First-principles data

| crystal | functional | remark | electron Schottky barrier [eV] | hole Schottky barrier [eV] |
|---|---|---|---|---|
| P63mc Ru7B3(0001) on Pmn21 Cu2HgSiS4(010) | r2SCAN+rVV10 with HSE06 band edges | this method failed a lab check: a barrier's change between two metals on one substrate | 0.582 | 1.06 |
| P-3m1 Ni2In3(0001) on R-3m KNdTe2(0001) | r2SCAN+rVV10 with HSE06 band edges | this method failed a lab check: a barrier's change between two metals on one substrate; 4f levels left out | 0.412 | 1.18 |
| Be (0001)/CuGaS₂ (101) interface | r2SCAN+rVV10 with HSE06 band edges | this method failed a lab check: a barrier's change between two metals on one substrate | 0.897 | 1.29 |
| AlGaAs₂ (110)–Sc₃Si₅ interface | r2SCAN with HSE06 band edges | this method failed a lab check: a barrier's change between two contacts on one III–V crystal; this method failed a lab check: a barrier's change between two nitrides or other such compounds on Si or Ge | 0.770 | 0.969 |
| Fm-3m Ni(100) on F-43m AlP(100) | r2SCAN+rVV10 with HSE06 band edges | this method failed a lab check: a barrier's change between two metals on one substrate | 1.29 | 0.978 |
| Fm-3m PrH2(111) on Fm-3m K2Te(111) | r2SCAN+rVV10 with HSE06 band edges | this method failed a lab check: a barrier's change between two metals on one substrate; 4f levels left out | 0.0816 | 2.70 |
| Ta (110)/BAsO₄ (100) interface | r2SCAN+rVV10 with HSE06 band edges | this method failed a lab check: a barrier's change between two metals on one substrate | 2.33 | 4.42 |
| YSe (100)/Sr₃SiO (100) interface | r2SCAN+rVV10 with HSE06 band edges | this method failed a lab check: a barrier's change between two metals on one substrate | 0.714 | -0.0310 |
| Ti₃Al (101̄0)/monoclinic Al₂O₃ (100) interface | r2SCAN+rVV10 with HSE06 band edges | this method failed a lab check: a barrier's change between two metals on one substrate | 1.97 | 4.67 |
| Fm-3m Cu(100) on I4/mmm Sr4P2O(001) | r2SCAN+rVV10 with HSE06 band edges | this method failed a lab check: a barrier's change between two metals on one substrate | 0.509 | 1.40 |
| P-3m1 ZrTe2(0001) on Imma Zn2SnO4(101) [spinel (111)] | r2SCAN+rVV10 with HSE06 band edges | this method failed a lab check: a barrier's change between two metals on one substrate | 1.74 | 1.07 |
| ZnTe (001)–La interface | r2SCAN with HSE06 band edges | this method failed a lab check: a barrier's change between two contacts on one III–V crystal; this method failed a lab check: a barrier's change between two nitrides or other such compounds on Si or Ge | 0.251 | 1.71 |